First-principles data

Formula; Space group; Theory; Result
Al4Ag2Sc3; C2/m, #12; r2SCAN; "mean Bader effective charge QB of Sc 1.46 e; mean Bader effective charge QB of Ag -1.87 e; mean Bader effective charge QB of Al -0.16 e"
Ca2BaF8; C2/m, #12; r2SCAN; "mean Bader effective charge QB of Ba 1.75 e; mean Bader effective charge QB of Ca 1.67 e; mean Bader effective charge QB of F -0.64 e"
La7AsS5; Cmcm, #63; r2SCAN+rVV10; "mean Bader effective charge QB of La 1.39 e; mean Bader effective charge QB of As -1.89 e; mean Bader effective charge QB of S -1.57 e"
AlMgCa14; Amm2, #38; r2SCAN; "mean Bader effective charge QB of Ca 0.41 e; mean Bader effective charge QB of Mg -2.70 e; mean Bader effective charge QB of Al -3.03 e"
CuGeF5; Immm, #71; r2SCAN; "mean Bader effective charge QB of Cu 0.93 e; mean Bader effective charge QB of Ge 2.77 e; mean Bader effective charge QB of F -0.74 e"
bixbyite Al2O3; Ia-3; r2SCAN; "mean Bader effective charge QB of Al 2.59 e; mean Bader effective charge QB of O -1.73 e"
SnInBa2S5; Cmc21, #36; r2SCAN+rVV10; "mean Bader effective charge QB of Ba 1.50 e; mean Bader effective charge QB of In 1.26 e; mean Bader effective charge QB of Sn 1.34 e; mean Bader effective charge QB of S -1.12 e"
Y6PtS5; C2/m; r2SCAN; "mean Bader effective charge QB of Y 1.78 e; mean Bader effective charge QB of Pt -2.48 e; mean Bader effective charge QB of S -1.64 e"
Zn3Pt2Ca; P6/mmm, #191; r2SCAN; "mean Bader effective charge QB of Ca 1.42 e; mean Bader effective charge QB of Pt -1.08 e; mean Bader effective charge QB of Zn 0.25 e"
Cu3(TeO3)2Cl2; C2/m; r2SCAN+U+rVV10; "mean Bader effective charge QB of Cu 1.24 e; mean Bader effective charge QB of Te 2.31 e; mean Bader effective charge QB of Cl -0.66 e; mean Bader effective charge QB of O -1.17 e"
MoW2Nb; F-43m, #216; r2SCAN; "mean Bader effective charge QB of Nb 0.78 e; mean Bader effective charge QB of W -0.35 e; mean Bader effective charge QB of Mo -0.09 e"
Na2SbBr5; C2, #5; r2SCAN+rVV10; "mean Bader effective charge QB of Na 0.87 e; mean Bader effective charge QB of Sb 1.43 e; mean Bader effective charge QB of Br -0.63 e"
Hf4C3As; P63/mmc, #194; r2SCAN; "mean Bader effective charge QB of Hf 1.96 e; mean Bader effective charge QB of C -2.15 e; mean Bader effective charge QB of As -1.40 e"
Ag2Pd5Y; I4/mmm, #139; r2SCAN; "mean Bader effective charge QB of Y 1.74 e; mean Bader effective charge QB of Pd -0.39 e; mean Bader effective charge QB of Ag 0.11 e"
GaIr4Nb5; P4/mmm, #123; r2SCAN; "mean Bader effective charge QB of Nb 1.11 e; mean Bader effective charge QB of Ir -1.23 e; mean Bader effective charge QB of Ga -0.65 e"
Sn2OClF; Cmme; r2SCAN; "mean Bader effective charge QB of Sn 1.46 e; mean Bader effective charge QB of O -1.33 e; mean Bader effective charge QB of Cl -0.76 e; mean Bader effective charge QB of F -0.83 e"
ordered Rb1.5Na0.5CO3; P-3m1, #164; r2SCAN; "mean Bader effective charge QB of Rb 0.87 e; mean Bader effective charge QB of Na 0.91 e; mean Bader effective charge QB of C 2.30 e; mean Bader effective charge QB of O -1.35 e"
CuGa2AsTe2; I-4m2; r2SCAN+rVV10; "mean Bader effective charge QB of Cu 0.19 e; mean Bader effective charge QB of Ga 0.71 e; mean Bader effective charge QB of As -0.72 e; mean Bader effective charge QB of Te -0.45 e"
FeCuTlF6; C2, #5; r2SCAN+U; "mean Bader effective charge QB of Tl 0.94 e; mean Bader effective charge QB of Cu 1.44 e; mean Bader effective charge QB of Fe 2.13 e; mean Bader effective charge QB of F -0.75 e"
PdMg3Sr; P21/m, #11; r2SCAN; "mean Bader effective charge QB of Sr 1.26 e; mean Bader effective charge QB of Mg 0.57 e; mean Bader effective charge QB of Pd -2.96 e"
C16H9BCl4F2N2O; P-1; r2SCAN+rVV10; mean Bader effective charge QB of F -0.86 e
RuMgSc2C; P4/mmm, #123; r2SCAN; "mean Bader effective charge QB of Sc 1.46 e; mean Bader effective charge QB of Ru -1.61 e; mean Bader effective charge QB of C -1.69 e"
AlFe8Sc3; R3m, #160; r2SCAN; "mean Bader effective charge QB of Sc 1.45 e; mean Bader effective charge QB of Fe -0.61 e; mean Bader effective charge QB of Al 0.49 e"
AlY3O6; Cmc21, #36; r2SCAN; "mean Bader effective charge QB of Y 2.23 e; mean Bader effective charge QB of Al 2.54 e; mean Bader effective charge QB of O -1.54 e"